{"formula": "amorphous indium-gallium oxide (1:2 In:Ga)", "case": "In atom (with a share of the trapped electrons; neighbours O at 2.17, 2.19, 2.20 and 2.25 Å; nearest metal In at 2.94 Å; 1.91 Å from the defect) at an O vacancy holding one H (charge -1; as H on metal; the missing O was bonded to 2 In and 1 Ga; nearest metals In at 1.9 Å, In at 1.9 Å, Ga at 1.9 Å, In at 3.3 Å and Ga at 3.5 Å)", "xc": "LAK on r2SCAN geometries", "remark": "such values missed their lab check, which had only other elements; a learned potential made the glass; metals trap two of the electrons, and in HSE06 such forms are almost never as stable as charge +1", "C_Q(¹¹⁵In) [MHz]": 278, "electric field gradient asymmetry parameter": 0.55}
{"formula": "a-In–Ga–Zn–O with cation ratio In:Ga:Zn = 3:2:1", "case": "In atom (bonded to 5 O; to 6 O without the defect; 2.83 Å from the defect) at interstitial H (charge -1; as a hydroxyl; nearest metals In at 2.5 Å, In at 2.6 Å, Ga at 2.6 Å, In at 2.6 Å and In at 2.8 Å)", "xc": "DFT (r2SCAN)", "remark": "such values missed their lab check, which had only other elements; a learned potential made the glass; it may ionize in a larger cell; metals trap two of the electrons, and in HSE06 such forms are almost never as stable as charge +1", "C_Q(¹¹⁵In) [MHz]": -120, "electric field gradient asymmetry parameter": 0.78}
{"formula": "amorphous In-Ga-Zn oxide (In:Ga:Zn = 10:1:1)", "case": "In atom (bonded to 6 O; 3.51 Å from the defect) at an O vacancy holding two H (charge 0; as two H on metals; the missing O was bonded to 2 Ga and 1 Zn; nearest metals Ga at 1.6 Å, Ga at 2.1 Å, Zn at 2.1 Å, Ga at 3.2 Å and In at 3.5 Å)", "xc": "DFT (r2SCAN)", "remark": "such values missed their lab check, which had only other elements; a learned potential made the glass; includes a lasting rearrangement of the glass", "C_Q(¹¹⁵In) [MHz]": 211, "electric field gradient asymmetry parameter": 0.63}
{"formula": "a-In–Ga–Zn–O with cation ratio In:Ga:Zn = 2:3:1", "case": "In atom (bonded to 4 O; to 5 O without the defect; 2.37 Å from the defect) at an O vacancy holding one H (charge +1; as H on metal; the missing O was bonded to 2 In and 2 Ga; nearest metals Ga at 1.9 Å, Ga at 2.2 Å, In at 2.4 Å, In at 2.4 Å and Zn at 3.5 Å)", "xc": "DFT (r2SCAN)", "remark": "such values missed their lab check, which had only other elements; a learned potential made the glass", "C_Q(¹¹⁵In) [MHz]": 417, "electric field gradient asymmetry parameter": 0.58}